{"compound": "TiCo4Al3", "space_group": "P4/mmm", "method": "mBEEF", "remark": "doubtful: it includes the strain energy of another functional's geometry", "formation energy per atom [eV per atom]": -0.65}
{"compound": "trigonal Ge2NbO6", "space_group": "P-31m", "method": "TASK", "remark": "doubtful: a missing or small moment may come from starting with too little spin, or none", "density of states within about 0.2 eV of the Fermi energy [states/eV per atom]": 0.410}
{"compound": "tetragonal AuCu2In2", "space_group": "I4mm", "method": "LDA", "remark": "doubtful: it includes the strain energy of another functional's geometry", "formation energy per atom [eV per atom]": 0.03}
{"compound": "tetragonal AgH6Sb", "space_group": "P4/mmm", "system": "P4/mmm order with 33% unlike pairs", "method": "SOGGA", "V/N [Å^3/atom]": 13.0}
{"compound": "La2Ni4InSi3", "space_group": "P-4m2", "method": "HSE06", "calculated band gap [eV]": 0.00}
{"compound": "tetragonal ZnZr5", "space_group": "P4/mmm", "method": "MACE-MPA-0 (machine-learned potential)", "K0 [GPa]": 91}
{"compound": "orthorhombic HfRh5", "space_group": "Cmmm", "system": "+1% biaxial strain in the (001) plane, other dimensions held", "method": "PBEsol", "density of states within about 0.2 eV of the Fermi energy [states/eV per atom]": 1.180, "strain energy per atom [meV per atom]": 5.137, "average in-plane stress (tensile positive) [GPa]": 5.460}
{"compound": "orthorhombic Ca2GeSiSr2", "space_group": "Imma", "method": "r2SCAN", "remark": "doubtful: it includes the strain energy of another functional's geometry", "formation energy per atom [eV per atom]": -0.58}
{"compound": "cubic Br6FeNaRb2", "space_group": "Fm-3m", "system": "on the lattice of Cs2NaFeBr6", "method": "PET-OMat-S (machine-learned potential)", "Hill shear modulus [GPa]": 7.23, "Hill-averaged Young's modulus [GPa]": 18.82, "elastic tensor component C11 [GPa]": 26.69, "elastic tensor component C12 [GPa]": 10.43, "elastic tensor component C44 [GPa]": 6.68, "Poisson's ratio (Voigt–Reuss–Hill average)": 0.302}
{"compound": "Rh2I5Br", "space_group": "Cm", "method": "r2SCAN+rVV10", "remark": "doubtful", "directionally averaged hole effective mass (harmonic mean) [m0]": 1.563}
{"compound": "tetragonal AsGa2In3P4", "space_group": "I-4m2", "system": "at 3 GPa", "method": "r2SCAN", "directionally averaged hole effective mass (harmonic mean) [m0]": 0.189}
{"compound": "orthorhombic Hg2MgTe5Zn2", "space_group": "Imm2", "method": "AM05", "V/N [Å^3/atom]": 32.5}
{"compound": "RuIr3O8", "space_group": "Immm", "system": "-3% biaxial strain in the (100) plane", "method": "vdW-DF", "V/N [Å^3/atom]": 10.7}
{"compound": "rhombohedral chromium hexafluoride (CrF6)", "space_group": "R-3", "system": "-0.75% biaxial strain in the (11-20) plane", "method": "r2SCAN+rVV10", "calculated minimum direct band gap [eV]": 1.934}
{"compound": "tetragonal Nb7Ru", "space_group": "I4/mmm", "method": "PBEsol", "V/N [Å^3/atom]": 16.9}
{"compound": "SnMgSe2", "space_group": "Pmmn", "method": "vdW-DF3-opt2", "calculated band gap [eV]": 0.68}